{"formula": "Pt substituting for one Mo atom at a depth of 4.4 Å in Mo(110)", "xc": "RPBE on rescaled rev-vdW-DF2 geometries", "remark": "the same calculation in rev-vdW-DF2 missed its lab check on pure metals", "substitutional energy of Pt at the Mo site (μ_Pt and μ_Mo from the pure solids) [eV]": 0.35}
{"formula": "TiSi₂(111) (Strukturbericht C54, Si termination) with Ge on one top-plane Si site", "case": "a < b < c setting", "xc": "RPBE on rescaled rev-vdW-DF2 geometries", "remark": "the same calculation in rev-vdW-DF2 missed its lab check on pure metals; the clean surface is partly reconstructed", "substitutional energy of Ge at the Si site (μ_Ge and μ_Si from the pure solids) [eV]": -0.23, "segregation energy E_seg with respect to the same type of site at a depth of 4.4 Å (negative if this site is favoured) [eV]": -0.59}
{"formula": "Hf substituting for one W atom at a depth of 4.6 Å in W(100)", "xc": "r2SCAN+rVV10 on rescaled rev-vdW-DF2 geometries", "remark": "the same calculation in rev-vdW-DF2 missed its lab check on pure metals", "substitutional energy of Hf at the W site (μ_Hf and μ_W from the pure solids) [eV]": 0.20}
{"formula": "Re on Ti's site in amorphous TiN", "case": "mean over sites", "xc": "RPBE on r2SCAN geometries", "remark": "not checked against measurements; a learned potential made the glass", "site-substitution energy against elemental bulk Re and Ti [eV]": 3.19}
{"formula": "Sb substituting for one Ir atom 4.6 Å beneath the stepped Ir(211) surface", "xc": "RPBE on rescaled rev-vdW-DF2 geometries", "remark": "the same calculation in rev-vdW-DF2 missed its lab check on pure metals", "reaction energy of Sb-for-Ir substitution by SbH₃ gas, with 3/2 H₂(g) and solid Ir as by-products [eV]": 0.41}
{"formula": "Cl substituting for one Ru atom 3.9 Å beneath the stepped Ru(101̄5) surface", "xc": "rev-vdW-DF2", "remark": "this method missed its lab check on pure metals", "incorporation energy of Cl in place of Ru (Cl supplied by gaseous HCl minus ½ H₂, displaced atom going to crystalline Ru) [eV]": 4.19}
{"formula": "As in place of one Si atom 4.4 Å below the Si-terminated tetragonal MoSi2(112) surface", "xc": "BEEF-vdW on rescaled rev-vdW-DF2 geometries", "remark": "the same calculation in rev-vdW-DF2 missed its lab check on pure metals", "reaction energy of As-for-Si substitution by AsH₃ gas, with 3/2 H₂(g) and solid Si as by-products [eV]": 0.01}
{"formula": "single P-for-Ni substitution 0.5 Å under the mixed Ni–Si termination of NiSi(111)", "case": "unit cell with b < a < c, P leaves the site during geometry optimization", "xc": "RPBE on rescaled rev-vdW-DF2 geometries", "remark": "the same calculation in rev-vdW-DF2 missed its lab check on pure metals", "energy to replace one nickel atom with phosphorus, referred to gaseous PH₃ less 3/2 H₂ and to ferromagnetic solid nickel [eV]": 0.73, "segregation energy E_seg with respect to the same type of site at a depth of 4.0 Å (negative if this site is favoured) [eV]": -1.92}
{"formula": "Ru on Ti's site in amorphous Ti42Si8N50", "case": "mean over sites", "xc": "RPBE on r2SCAN geometries", "remark": "not checked against measurements; a learned potential made the glass", "site-substitution energy against elemental bulk Ru and Ti [eV]": 2.63}
{"formula": "Si in place of one Ru atom 2.2 Å below the Ru/Si-terminated CsCl-type RuSi(110) surface", "xc": "RPBE on rescaled rev-vdW-DF2 geometries", "remark": "the same calculation in rev-vdW-DF2 missed its lab check on pure metals; metastable, as a structure with a displaced host atom lies lower", "substitutional energy of Si at the Ru site (μ_Si and μ_Ru from the pure solids) [eV]": 2.48, "segregation energy E_seg with respect to the same type of site at a depth of 4.2 Å (negative if this site is favoured) [eV]": -0.87}
{"formula": "B substituting for one Cu atom at a depth of 1.2 Å in Cu(110)", "case": "relaxed B position: off-site", "xc": "rev-vdW-DF2", "remark": "this method missed its lab check on pure metals; a whole plane shifted sideways, so it may depend on the slab's size", "reaction energy of B-for-Cu substitution by BH₃ gas, with 3/2 H₂(g) and solid Cu as by-products [eV]": 0.30}
{"formula": "Sb in place of one Al atom 2.2 Å below the Al/Rh-terminated RhAl(110) surface", "xc": "BEEF-vdW on rescaled rev-vdW-DF2 geometries", "remark": "the same calculation in rev-vdW-DF2 missed its lab check on pure metals", "reaction energy of Sb-for-Al substitution by SbH₃ gas, with 3/2 H₂(g) and solid Al as by-products [eV]": 0.93, "segregation energy E_seg with respect to the same type of site at a depth of 4.3 Å (negative if this site is favoured) [eV]": -0.49}